Simulation summary

Q: What does transition-state theory on rev-vdW-DF2//r²SCAN+rVV10 give for the reaction [C4H10O3P]H* + Hf(MeCp)2Me(OMe) → [C4H10O3P]Hf(MeCp)2(OMe)* + CH4 (Hf(MeCp)2Me(OMe) = methoxo(methyl)bis(methylcyclopentadienyl)hafnium) at a full inhibitor layer of butylphosphonic acid (bound by BuPO3H2 + OH* → PC4H10O3* + H2O; 3.3 per nm²) on amorphous HfO2 with 6.7 OH/nm² (A = 1.19 nm², P = 10 Pa) (remark: not checked against measurements; one patch of a glass that a learned potential made; other bonds change too; with estimated vibrations)?
A: The lg(k_rev/s⁻¹), T = 250 °C is 3.5.

Q: What does HISS give for a stack of HfO2 on GaAs(110) (interface 1, the upper (110) face of GaAs against HfO2) (remark: one small model of the interface; the same calculation in HSE06 missed its lab check)?
A: The VBO, GaAs relative to a-HfO2, E_v(GaAs) − E_v(a-HfO2) is 3.95 eV and the CBO, CBM of a-HfO2 minus CBM of GaAs is 0.78 eV.

Q: What does hybrid DFT (HSE06) give for one added water molecule (whole or as two hydroxyls) in amorphous In-Zn oxide (In:Zn = 5:1) (at a site beside a void where it rests at charge 0 as two hydroxyls, with O bonded to In at 2.23 Å, In at 2.32 Å, In at 2.50 Å, and O bonded to In at 2.14 Å, In at 2.31 Å, In at 2.41 Å) (remark: a learned potential made the glass; not checked against measurements, and a related check on crystals missed; one site in one model)?
A: The energy of two hydroxyls relative to the intact molecule is -0.34 eV.

Task: estimate the LAK on r²SCAN geometries result for a Zn atom (neighbours O at 1.92, 2.07, 2.07, 2.09 and 2.12 Å; nearest metal Zn at 3.02 Å; 4.39 Å from the defect) at interstitial H (charge 0; as H on metal; nearest metals Zn at 1.8 Å, Ga at 2.0 Å, Zn at 2.7 Å, In at 3.1 Å and Ga at 3.1 Å) in a-InGaZnO4 obtained at a quenching rate of 270 K ps⁻¹ (remark: a learned potential made the glass; the structure isn't a minimum in HSE06; this form is never the stable one in HSE06).
Answer: s-projected atomic spin population (PAW sphere) -0.001 electrons, p-orbital spin population in the atom's PAW sphere 0.001 electrons and d spin density integrated over the atom's PAW sphere 0.007 electrons